Calculated properties

Al$_{8}$CuNi$_{6}$Pt (Pmmm, No. 47) (under uniaxial strain of -1.5% in the [001] direction) was studied in DFT (r2SCAN), where its electronic DOS in a window of about ±0.4 eV centered on the Fermi energy equals 0.332 states/eV per atom.